Relaxed structures from a DFT study of O on C's site near the interface of SiO2 on the polar faces of 4H-SiC

They can include metastable forms and reference structures, such as a clean host or a free molecule. Learned potentials proposed many of the starting structures, and made any amorphous part.

A periodic cell (C90H8O64Si120, charge +1, net moment 1 μB), relaxed in r2SCAN:
282
Lattice="11.0972 0 0 -0.4268 11.089 0 -0.8096 0.6209 25.9901" pbc="T T T"
C 4.032 4.632 0.514
C 4.916 1.624 0.641
C 3.145 7.591 0.642
C 7.938 1.032 0.729
C 1.87 2.368 0.741
C 0.918 5.277 0.663
C 6.141 6.857 0.697
C 8.259 9.021 0.693
C 2.304 10.544 0.749
C 10.835 0.105 0.75
C 9.983 3.039 0.764
C 7.004 3.885 0.777
C 9.154 6.057 0.794
C 0.165 8.281 0.787
C 5.284 9.801 0.78
Si 2.681 5.822 1.026
Si 3.61 2.882 1.214
Si 6.577 2.168 1.345
Si 0.573 3.554 1.349
Si 5.721 5.133 1.297
Si 7.839 7.319 1.343
Si 4.868 8.071 1.333
Si 1.876 8.809 1.326
Si 7.018 10.314 1.263
Si 1.444 0.646 1.364
Si 8.715 4.309 1.376
Si -0.257 6.577 1.401
Si 9.966 9.495 1.364
Si 4.019 11.033 1.355
Si 9.614 1.354 1.48
O 2.395 5.717 2.917
C 3.61 2.932 3.142
C 1.469 0.655 3.247
C 6.582 2.155 3.232
C 0.599 3.589 3.235
C 8.733 4.35 3.249
C 5.739 5.113 3.196
C 7.876 7.32 3.227
C 4.899 8.097 3.216
C 1.919 8.765 3.213
C 10.001 9.516 3.247
C 7.038 10.322 3.184
C 4.028 11.04 3.235
C 9.596 1.385 3.317
C -0.234 6.559 3.262
Si 5.31 3.397 3.848
Si 2.293 4.074 3.797
Si 1.444 7.08 3.838
Si 6.613 8.589 3.841
Si 6.171 0.432 3.861
Si 3.177 1.18 3.854
Si 0.2 1.876 3.912
Si 8.293 2.629 3.887
Si 10.432 4.831 3.88
Si 7.455 5.595 3.858
Si 9.577 7.805 3.882
Si 3.614 9.307 3.87
Si 0.618 10.012 3.876
Si 8.729 10.752 3.894
Si 4.655 6.416 3.959
C 5.324 3.391 5.743
C 2.355 4.15 5.687
C 7.461 5.596 5.746
C 1.517 7.058 5.71
C 6.61 8.576 5.738
C 6.178 0.42 5.751
C 3.192 1.18 5.751
C 0.211 1.899 5.783
C 8.305 2.632 5.765
C 10.45 4.847 5.756
C 4.508 6.362 5.801
C 9.6 7.806 5.762
C 3.623 9.305 5.759
C 0.635 10.026 5.765
C 8.738 10.758 5.773
Si 1.491 0.67 6.404
Si 9.589 1.398 6.39
Si 6.596 2.14 6.383
Si 3.627 2.9 6.379
Si 0.645 3.633 6.374
Si 8.739 4.358 6.378
Si 5.767 5.107 6.399
Si 2.79 5.851 6.384
Si -0.209 6.571 6.368
Si 7.88 7.33 6.371
Si 4.916 8.094 6.411
Si 1.924 8.8 6.385
Si 10.022 9.532 6.401
Si 7.031 10.287 6.404
Si 4.048 11.033 6.395
C 0.661 3.634 8.249
C -0.196 6.585 8.239
C 7.877 7.337 8.242
C 1.491 0.673 8.287
C 9.591 1.397 8.258
C 6.594 2.132 8.262
C 3.622 2.896 8.275
C 8.746 4.36 8.25
C 5.748 5.112 8.266
C 2.774 5.846 8.275
C 4.904 8.079 8.288
C 1.92 8.795 8.271
C 10.024 9.539 8.28
C 7.028 10.288 8.291
C 4.046 11.028 8.287
Si 9.177 6.118 8.835
Si 7.888 0.924 8.927
Si 4.894 1.66 8.944
Si 1.923 2.405 8.927
Si 10.055 3.111 8.857
Si 7.011 3.858 8.857
Si 4.048 4.613 8.929
Si 1.068 5.351 8.916
Si 6.182 6.838 8.908
Si 3.203 7.572 8.927
Si 0.21 8.305 8.906
Si 8.31 9.052 8.914
Si 5.324 9.798 8.941
Si 2.343 10.526 8.919
Si -0.652 11.27 8.915
C 10.066 3.101 10.715
C 7.001 3.852 10.702
C 9.177 6.124 10.681
C 7.892 0.929 10.833
C 1.921 2.415 10.831
C 4.051 4.615 10.831
C 1.065 5.348 10.822
C 6.181 6.836 10.798
C 3.205 7.572 10.828
C 0.207 8.3 10.794
C 8.309 9.051 10.805
C 5.323 9.793 10.838
C 2.339 10.528 10.805
C -0.655 11.279 10.803
C 4.892 1.658 10.87
Si 8.748 4.359 11.119
Si 1.485 0.68 11.419
Si 5.785 5.097 11.407
Si -0.244 6.566 11.411
Si 7.897 7.305 11.406
Si 1.909 8.804 11.431
Si 10.027 9.548 11.41
Si 9.601 1.431 11.466
Si 6.619 2.168 11.467
Si 3.613 2.906 11.512
Si 0.618 3.627 11.468
Si 2.777 5.849 11.469
Si 4.915 8.067 11.48
Si 7.034 10.286 11.457
Si 4.033 11.005 11.491
C 8.753 4.344 12.841
C 1.489 0.683 13.274
C 5.828 5.085 13.285
C -0.272 6.539 13.311
C 7.914 7.276 13.3
C 1.89 8.802 13.303
C 10.029 9.564 13.277
C 7.034 10.285 13.343
C 9.597 1.458 13.441
C 6.631 2.18 13.397
C 0.578 3.631 13.418
C 2.795 5.864 13.372
C 4.931 8.06 13.42
C 4.03 10.985 13.409
C 3.595 2.925 13.471
Si 7.65 5.443 13.818
Si 8.368 2.884 13.9
Si 10.209 4.798 13.87
Si 4.566 6.303 13.941
Si 1.433 7.079 13.912
Si 9.609 7.821 13.866
Si 0.63 10.051 13.9
Si 8.742 10.783 13.947
Si 6.179 0.431 13.98
Si 3.175 1.152 13.976
Si 0.238 1.879 14.007
Si 5.359 3.416 13.979
Si 6.675 8.532 13.982
Si 3.567 9.221 14.048
Si 2.259 4.199 14.057
C 8.733 4.412 15.167
H 1.271 7.154 15.358
O 9.552 7.956 15.497
O 0.683 10.219 15.546
O 6.055 0.432 15.594
O 2.969 1.033 15.607
O 5.519 3.626 15.61
O 4.8 6.165 15.57
O 7.001 8.572 15.614
O 8.748 10.528 15.579
O 0.441 1.667 15.667
O 2.001 4.482 15.673
O 3.334 8.944 15.664
Si 1.542 0.552 16.237
Si 8.5 9.018 16.151
H 8.713 4.453 16.253
Si 5.193 4.914 16.54
H 10.406 1.752 17.114
Si 2.405 5.132 17.113
O 2.447 6.748 17.107
Si 3.083 8.245 17.125
Si 6.222 0.747 17.157
O 7.449 1.786 17.313
O 3.885 4.566 17.425
O 6.283 5.282 17.669
O 8.767 8.968 17.718
O 4.887 1.453 17.762
O 4.545 8.178 17.798
O 1.23 11.51 17.838
O 6.085 10.405 17.876
O 10.013 1.521 17.967
O 2.091 9.106 18.073
O 1.504 4.578 18.34
Si 8.602 2.152 18.386
O 8.726 3.774 18.519
Si 5.585 9.065 18.645
O 8.958 6.483 18.698
Si 8.398 7.987 18.946
Si 1.481 10.327 18.947
O 6.786 8.064 19.052
Si 4.565 2.215 19.161
O 3.002 2.602 19.301
Si 5.891 5.04 19.265
O 5.499 3.483 19.428
Si 8.707 5.079 19.481
Si 1.885 3.699 19.662
H 4.838 5.933 19.74
O 0.067 10.021 19.659
O 8.144 1.452 19.776
O 4.862 9.551 19.993
O 7.238 5.235 20.145
O 0.532 2.989 20.206
O 2.508 10.667 20.176
O 4.975 1.161 20.31
O 9.055 8.58 20.286
O 9.808 4.87 20.642
Si 4.06 10.761 20.675
Si 10.089 9.697 20.818
O 2.425 4.656 20.891
Si 8.66 1.167 21.272
Si -0.521 3.597 21.29
O 9.245 10.988 21.314
O 9.513 2.475 21.727
O 1.033 6.704 21.764
O -0.237 9.04 22.091
O 7.348 0.929 22.218
Si 1.63 5.25 22.175
O 4.509 10.66 22.235
O 0.394 4.219 22.504
Si 0.161 7.638 22.754
Si 5.614 11.524 23.06
O 9.919 6.801 23.18
O 2.508 5.523 23.519
O 5.214 1.58 23.822
O 8.763 4.452 24.079
O 1.094 7.891 24.074
O 4.074 3.695 24.235
O 9.737 2.028 24.31
O 5.073 5.977 24.319
O 3.904 8.152 24.277
O 6.65 8.248 24.273
O 2.362 10.088 24.34
O 8.694 10.367 24.328
O 6.142 10.661 24.315
O -0.017 11.237 24.326
O 2.615 1.562 24.361
Si 9.528 5.867 24.43
Si 3.664 5.177 24.592
Si 4.064 2.192 24.741
Si 5.304 7.506 24.816
Si 2.409 8.534 24.758
Si 7.296 9.671 24.827
Si 1.482 11.305 24.893
Si 9.613 11.622 24.872
Si 8.758 3.114 25.024
O -0.16 5.615 25.243
O 7.41 2.135 25.321
O 8.514 6.764 25.337
H 0.984 2.991 25.635
H 6.223 4.497 25.672
H -0.663 8.866 25.681
H 4.446 10.432 25.676

A periodic cell (C90H8O64Si120), relaxed in r2SCAN:
282
Lattice="11.0972 0 0 -0.4268 11.089 0 -0.8096 0.6209 25.9901" pbc="T T T"
C 4.101 4.656 0.396
Si 0.606 3.745 0.519
C 4.933 1.671 0.645
C 1.903 2.402 0.606
C 3.205 7.689 0.563
C 9.944 3.071 0.685
Si 2.732 5.895 0.65
C 6.177 6.89 0.686
C 8.289 9.054 0.712
C 2.316 10.596 0.735
C 10.847 0.154 0.752
C 7.932 1.05 0.776
C 7.025 3.928 0.811
C 9.26 6.061 0.803
C 0.193 8.318 0.816
C 5.305 9.842 0.793
C 1.141 5.417 1.004
Si 3.597 2.951 1.186
Si 1.449 0.729 1.35
Si 5.729 5.171 1.28
Si 7.902 7.327 1.325
Si 4.892 8.105 1.317
Si 1.901 8.844 1.316
Si 7.035 10.341 1.29
Si 6.586 2.208 1.377
Si 8.757 4.338 1.392
Si 9.997 9.537 1.377
Si 4.029 11.078 1.353
Si 9.64 1.424 1.474
Si -0.142 6.594 1.462
C 3.597 2.988 3.139
C 1.47 0.709 3.24
C 5.669 5.158 3.197
C 7.889 7.338 3.224
C 4.85 8.078 3.218
C 1.928 8.798 3.225
C 7.027 10.333 3.205
C 4.027 11.078 3.239
C 9.601 1.434 3.318
C 6.578 2.192 3.259
C 0.62 3.668 3.335
C 8.728 4.388 3.269
C -0.201 6.605 3.331
C 10.005 9.555 3.263
O 2.773 5.915 3.542
Si 3.169 1.227 3.848
Si 6.6 8.589 3.84
Si 6.167 0.463 3.87
Si 0.218 1.979 3.902
Si 8.299 2.668 3.897
Si 5.292 3.423 3.854
Si 2.268 4.1 3.877
Si 10.464 4.852 3.902
Si 7.437 5.623 3.858
Si 4.477 6.39 3.921
Si 1.465 7.129 3.939
Si 9.592 7.835 3.905
Si 3.607 9.348 3.874
Si 0.622 10.063 3.873
Si 8.733 10.794 3.897
C 6.59 8.591 5.742
C 6.168 0.446 5.763
C 3.183 1.21 5.76
C 0.196 1.913 5.803
C 8.298 2.661 5.781
C 5.309 3.414 5.757
C 2.355 4.157 5.772
C 10.43 4.89 5.799
C 7.437 5.625 5.754
C 4.463 6.38 5.78
C 1.49 7.11 5.796
C 9.58 7.843 5.788
C 3.609 9.335 5.771
C 0.627 10.059 5.774
C 8.725 10.787 5.782
Si 1.475 0.703 6.41
Si 9.584 1.424 6.396
Si 6.589 2.167 6.388
Si 3.615 2.922 6.413
Si 0.627 3.653 6.385
Si 8.728 4.391 6.389
Si 5.739 5.134 6.392
Si 2.763 5.87 6.426
Si -0.233 6.605 6.403
Si 7.864 7.355 6.378
Si 4.891 8.109 6.402
Si 1.909 8.839 6.417
Si 10.011 9.566 6.408
Si 7.019 10.309 6.401
Si 4.036 11.062 6.4
C 1.483 0.697 8.305
C 9.577 1.418 8.273
C 6.582 2.153 8.274
C 3.616 2.91 8.308
C 0.643 3.654 8.274
C 8.727 4.383 8.27
C 5.729 5.136 8.27
C 2.761 5.87 8.311
C -0.214 6.611 8.275
C 7.862 7.358 8.254
C 4.889 8.095 8.29
C 1.909 8.829 8.302
C 10.015 9.565 8.294
C 7.017 10.306 8.296
C 4.035 11.049 8.299
Si 7.877 0.944 8.931
Si 1.908 2.427 8.942
Si 10.04 3.132 8.869
Si 6.996 3.88 8.863
Si 4.036 4.632 8.944
Si 1.05 5.369 8.934
Si 9.161 6.137 8.85
Si 6.167 6.857 8.912
Si 3.19 7.596 8.942
Si 0.198 8.33 8.923
Si 8.3 9.073 8.918
Si 5.312 9.815 8.94
Si 2.333 10.554 8.936
Si -0.662 11.295 8.925
Si 4.886 1.677 8.958
C 10.053 3.116 10.732
C 6.987 3.868 10.713
C 9.162 6.139 10.699
C 7.881 0.943 10.845
C 1.91 2.43 10.85
C 4.041 4.63 10.848
C 1.053 5.364 10.842
C 6.168 6.851 10.807
C 3.196 7.591 10.844
C 0.196 8.319 10.813
C 8.299 9.066 10.814
C 5.313 9.807 10.844
C 2.329 10.547 10.823
C -0.665 11.297 10.819
C 4.884 1.671 10.886
Si 8.734 4.374 11.129
Si 1.475 0.697 11.434
Si 5.774 5.112 11.416
Si -0.256 6.582 11.421
Si 7.885 7.32 11.412
Si 1.899 8.822 11.442
Si 10.016 9.565 11.42
Si 9.59 1.446 11.477
Si 6.609 2.182 11.475
Si 3.604 2.919 11.521
Si 0.605 3.641 11.479
Si 2.767 5.865 11.478
Si 4.905 8.082 11.487
Si 7.026 10.299 11.46
Si 4.023 11.019 11.499
C 8.742 4.354 12.854
C 1.48 0.693 13.292
C 5.819 5.095 13.296
C -0.281 6.55 13.321
C 7.905 7.287 13.307
C 1.881 8.813 13.316
C 10.019 9.575 13.29
C 7.027 10.292 13.348
C 6.623 2.189 13.41
C 0.568 3.64 13.433
C 2.788 5.876 13.382
C 4.924 8.07 13.429
C 4.021 10.995 13.418
C 9.588 1.467 13.461
C 3.588 2.933 13.482
Si 7.64 5.454 13.827
Si 8.359 2.894 13.913
Si 10.199 4.809 13.88
Si 4.559 6.313 13.949
Si 1.423 7.089 13.921
Si 9.601 7.83 13.871
Si 0.621 10.059 13.911
Si 6.172 0.435 13.978
Si 3.167 1.16 13.99
Si 0.231 1.888 14.023
Si 5.351 3.425 13.987
Si 6.667 8.54 13.988
Si 8.732 10.791 13.961
Si 2.254 4.207 14.055
Si 3.561 9.231 14.053
C 8.722 4.425 15.179
H 1.259 7.162 15.367
O 9.547 7.957 15.502
O 6.053 0.403 15.591
O 2.964 1.033 15.623
O 5.512 3.63 15.62
O 4.801 6.174 15.579
O 6.995 8.568 15.621
O 0.674 10.219 15.558
O 8.736 10.525 15.595
O 0.44 1.669 15.686
O 2.012 4.481 15.67
O 3.333 8.951 15.67
Si 8.493 9.011 16.16
Si 1.538 0.547 16.253
H 8.702 4.465 16.265
Si 5.196 4.923 16.546
Si 6.246 0.696 17.15
H 10.419 1.722 17.112
Si 2.409 5.134 17.104
O 2.439 6.748 17.105
Si 3.093 8.236 17.122
O 7.463 1.744 17.299
O 3.89 4.585 17.436
O 6.292 5.276 17.674
O 8.767 8.933 17.727
O 4.911 1.378 17.772
O 4.564 8.141 17.776
O 6.133 10.352 17.851
O 1.22 11.483 17.854
O 10.021 1.466 17.957
O 2.117 9.095 18.086
O 1.497 4.555 18.304
Si 8.612 2.095 18.38
O 8.728 3.717 18.508
Si 5.604 9.025 18.625
O 8.961 6.426 18.676
Si 8.406 7.931 18.94
Si 1.484 10.301 18.963
Si 4.583 2.171 19.149
O 6.793 8.019 19.057
O 3.021 2.561 19.221
Si 5.908 5.003 19.268
O 5.521 3.441 19.395
Si 8.725 5.022 19.47
Si 1.906 3.652 19.6
O 0.081 9.959 19.678
O 8.153 1.377 19.76
H 4.859 5.887 19.765
O 4.855 9.537 19.945
O 0.556 2.916 20.111
O 7.26 5.183 20.143
O 2.509 10.646 20.191
O 4.967 1.143 20.33
O 9.078 8.494 20.283
O 9.84 4.798 20.61
Si 4.068 10.73 20.671
O 2.473 4.599 20.817
Si -0.994 9.61 20.836
Si -0.474 3.512 21.223
Si 8.679 1.093 21.258
O 9.24 10.896 21.309
O 9.568 2.39 21.67
O 1.07 6.619 21.745
Si 1.685 5.163 22.124
O -0.233 8.936 22.102
O 7.362 0.883 22.199
O 4.554 10.579 22.209
O 0.476 4.101 22.405
Si 0.201 7.533 22.763
Si 5.637 11.46 23.049
O 9.986 6.668 23.191
O 2.591 5.404 23.449
O 5.196 1.482 23.795
O 8.379 4.423 23.992
O 1.202 7.838 24.026
O 4.298 3.69 24.199
O 5.117 6.047 24.239
O 3.984 8.264 24.242
O 2.303 10.151 24.24
O 2.661 1.626 24.35
O 9.553 2.025 24.278
Si 9.472 5.639 24.334
O 6.759 8.222 24.311
O 8.75 10.368 24.345
O 6.183 10.613 24.3
O -0.016 11.404 24.304
Si 3.778 5.15 24.522
Si 4.133 2.203 24.741
Si 2.465 8.618 24.692
Si 5.352 7.55 24.802
Si 10.024 0.595 24.877
O -0.361 4.782 24.872
Si 7.359 9.672 24.85
Si 1.486 11.38 24.874
Si 8.56 3.118 24.977
O 7.253 2.132 25.347
O 8.729 6.684 25.359
H 1.239 2.816 25.526
H 6.244 4.533 25.706
H -0.657 8.861 25.712
H 4.477 10.467 25.689

A periodic cell (C90H8O64Si120, charge +1, net moment 1 μB), relaxed in r2SCAN:
282
Lattice="11.0972 0 0 -0.4268 11.089 0 -0.8096 0.6209 25.9901" pbc="T T T"
Si 0.603 3.723 0.43
C 4.089 4.643 0.408
C 4.928 1.655 0.641
C 1.9 2.386 0.583
C 3.181 7.645 0.584
C 10.844 0.134 0.742
C 9.953 3.059 0.674
Si 2.727 5.855 0.716
C 6.172 6.877 0.686
C 8.283 9.042 0.705
C 2.311 10.575 0.732
C 7.927 1.039 0.77
C 7.021 3.914 0.805
C 9.253 6.051 0.798
C 0.189 8.286 0.816
C 5.294 9.824 0.786
C 1.126 5.325 1.123
Si 3.597 2.932 1.178
Si 1.445 0.708 1.333
Si 5.731 5.163 1.282
Si 7.894 7.322 1.324
Si 4.886 8.088 1.318
Si 1.891 8.829 1.322
Si 7.027 10.328 1.282
Si 4.024 11.064 1.35
Si 6.581 2.196 1.373
Si 8.752 4.329 1.378
Si 9.99 9.518 1.37
Si 9.638 1.405 1.459
Si -0.16 6.571 1.48
C 3.598 2.99 3.133
C 1.47 0.711 3.226
C 5.673 5.157 3.197
C 7.886 7.339 3.222
C 4.85 8.08 3.217
C 1.925 8.8 3.228
C 7.025 10.334 3.198
C 4.024 11.078 3.235
C 9.6 1.435 3.305
C 6.579 2.19 3.253
C 8.729 4.389 3.258
C -0.208 6.62 3.342
C 10.002 9.558 3.256
C 0.635 3.701 3.425
O 2.781 5.913 3.531
Si 3.172 1.227 3.85
Si 6.599 8.593 3.842
Si 6.165 0.462 3.871
Si 0.21 1.941 3.899
Si 8.297 2.668 3.895
Si 5.3 3.422 3.855
Si 2.331 4.141 3.893
Si 10.426 4.898 3.921
Si 7.435 5.627 3.859
Si 4.497 6.399 3.93
Si 9.581 7.851 3.913
Si 3.607 9.35 3.88
Si 0.617 10.063 3.874
Si 8.728 10.793 3.894
Si 1.457 7.146 3.956
C 6.591 8.596 5.741
C 6.169 0.449 5.76
C 3.185 1.215 5.756
C 0.201 1.931 5.791
C 8.298 2.665 5.775
C 5.31 3.417 5.754
C 2.358 4.166 5.775
C 10.434 4.893 5.803
C 7.44 5.627 5.751
C 4.467 6.385 5.781
C 1.492 7.115 5.801
C 9.579 7.849 5.79
C 3.61 9.338 5.771
C 0.627 10.066 5.771
C 8.726 10.793 5.776
Si 1.482 0.707 6.412
Si 9.58 1.43 6.397
Si 6.589 2.169 6.392
Si 3.621 2.922 6.419
Si 0.633 3.662 6.401
Si 8.723 4.391 6.396
Si 5.741 5.137 6.399
Si 2.769 5.881 6.438
Si -0.232 6.617 6.414
Si 7.864 7.36 6.385
Si 4.894 8.116 6.41
Si 1.911 8.849 6.425
Si 10.011 9.573 6.414
Si 7.02 10.313 6.405
Si 4.039 11.066 6.404
C 1.483 0.704 8.3
C 9.582 1.424 8.267
C 6.585 2.158 8.272
C 3.619 2.915 8.307
C 0.647 3.66 8.275
C 8.73 4.388 8.268
C 5.732 5.14 8.27
C 2.764 5.876 8.313
C -0.212 6.616 8.277
C 7.863 7.362 8.255
C 4.891 8.1 8.29
C 1.911 8.834 8.302
C 10.016 9.571 8.294
C 7.019 10.311 8.295
C 4.037 11.055 8.298
Si 7.88 0.948 8.934
Si 1.912 2.432 8.948
Si 10.042 3.136 8.874
Si 6.997 3.884 8.867
Si 1.052 5.376 8.942
Si 9.162 6.143 8.856
Si 6.169 6.862 8.918
Si 3.193 7.603 8.949
Si 0.199 8.336 8.929
Si 8.301 9.077 8.923
Si 5.315 9.82 8.945
Si 2.335 10.56 8.939
Si -0.66 11.3 8.929
Si 4.889 1.681 8.964
Si 4.04 4.637 8.951
C 10.055 3.12 10.732
C 6.99 3.872 10.713
C 9.165 6.144 10.7
C 7.885 0.948 10.843
C 1.912 2.435 10.85
C 4.044 4.635 10.849
C 1.056 5.369 10.844
C 6.171 6.855 10.809
C 3.198 7.597 10.845
C 0.198 8.323 10.813
C 8.302 9.07 10.814
C 5.316 9.812 10.844
C 2.331 10.553 10.822
C -0.662 11.302 10.818
C 4.887 1.676 10.886
Si 8.737 4.378 11.134
Si 1.477 0.702 11.437
Si 5.778 5.117 11.421
Si -0.253 6.587 11.427
Si 7.887 7.325 11.418
Si 1.901 8.827 11.447
Si 10.018 9.57 11.424
Si 9.592 1.451 11.482
Si 6.612 2.187 11.48
Si 3.607 2.924 11.526
Si 0.607 3.646 11.485
Si 2.77 5.871 11.484
Si 4.908 8.087 11.492
Si 7.028 10.304 11.465
Si 4.026 11.024 11.503
C 8.745 4.358 12.857
C 1.483 0.698 13.292
C 5.823 5.099 13.297
C -0.278 6.554 13.323
C 7.908 7.291 13.309
C 1.884 8.817 13.317
C 10.022 9.58 13.291
C 7.03 10.297 13.349
C 6.627 2.193 13.41
C 0.571 3.645 13.433
C 2.791 5.881 13.384
C 4.927 8.075 13.43
C 4.023 11 13.417
C 9.591 1.472 13.461
C 3.591 2.937 13.482
Si 7.644 5.458 13.831
Si 8.362 2.899 13.917
Si 10.202 4.813 13.884
Si 1.427 7.094 13.925
Si 9.604 7.835 13.875
Si 0.624 10.064 13.913
Si 6.174 0.439 13.981
Si 3.17 1.164 13.992
Si 0.234 1.893 14.026
Si 5.354 3.429 13.991
Si 4.563 6.318 13.953
Si 6.671 8.545 13.993
Si 8.735 10.796 13.964
Si 2.257 4.212 14.058
Si 3.564 9.235 14.057
C 8.726 4.428 15.181
H 1.262 7.169 15.37
O 9.55 7.963 15.505
O 6.053 0.406 15.592
O 2.967 1.038 15.624
O 5.516 3.634 15.621
O 4.806 6.178 15.581
O 6.999 8.574 15.624
O 0.677 10.225 15.558
O 8.739 10.531 15.596
O 0.444 1.674 15.685
O 2.014 4.484 15.671
O 3.337 8.954 15.671
Si 8.497 9.018 16.165
Si 1.541 0.553 16.255
H 8.706 4.468 16.267
Si 5.2 4.926 16.55
H 10.425 1.728 17.116
Si 2.412 5.137 17.106
O 2.442 6.751 17.103
Si 3.097 8.239 17.125
Si 6.25 0.699 17.152
O 7.467 1.748 17.296
O 3.893 4.587 17.437
O 6.296 5.279 17.677
O 8.773 8.94 17.731
O 4.916 1.382 17.777
O 4.567 8.144 17.78
O 6.136 10.354 17.853
O 1.223 11.489 17.855
O 10.025 1.469 17.959
O 2.119 9.098 18.085
O 1.5 4.557 18.307
Si 8.615 2.099 18.376
O 8.733 3.72 18.508
Si 5.609 9.027 18.627
O 8.968 6.43 18.677
Si 8.412 7.935 18.942
Si 1.488 10.305 18.96
O 6.8 8.022 19.06
Si 4.591 2.175 19.154
O 3.028 2.563 19.23
Si 5.914 5.007 19.271
O 5.526 3.445 19.402
Si 8.729 5.027 19.467
Si 1.91 3.652 19.6
O 0.086 9.963 19.68
O 8.155 1.38 19.758
H 4.865 5.89 19.77
O 4.864 9.538 19.951
O 0.562 2.915 20.115
O 7.266 5.188 20.146
O 2.513 10.649 20.19
O 4.974 1.145 20.336
O 9.085 8.497 20.289
O 9.844 4.8 20.61
Si 4.07 10.731 20.666
O 2.47 4.605 20.82
Si -0.99 9.617 20.833
Si -0.474 3.512 21.217
Si 8.682 1.096 21.252
O 9.247 10.901 21.315
O 9.566 2.393 21.676
O 1.06 6.624 21.751
Si 1.676 5.166 22.119
O -0.227 8.949 22.111
O 7.369 0.879 22.203
O 4.544 10.582 22.214
O 0.471 4.103 22.409
Si 0.177 7.534 22.754
Si 5.637 11.459 23.038
O 9.94 6.682 23.157
O 2.576 5.419 23.454
O 5.212 1.492 23.794
O 8.377 4.42 24.001
O 1.147 7.793 24.065
O 4.252 3.677 24.203
O 2.667 1.581 24.344
O 9.559 2.021 24.28
Si 9.445 5.659 24.303
O 5.119 6.02 24.253
O 3.951 8.214 24.254
O 6.741 8.211 24.307
O 2.281 10.098 24.252
O 8.74 10.354 24.339
O 6.172 10.609 24.299
O -0.021 11.385 24.3
Si 3.762 5.146 24.514
Si 4.128 2.183 24.732
Si 2.432 8.566 24.7
O -0.346 4.852 24.842
Si 5.34 7.531 24.799
Si 7.345 9.662 24.839
Si 1.48 11.345 24.866
Si 9.592 11.667 24.863
Si 8.55 3.102 24.967
O 7.248 2.123 25.344
O 8.734 6.698 25.357
H 1.257 2.773 25.51
H 6.234 4.523 25.7
H -0.659 8.832 25.712
H 4.466 10.451 25.681
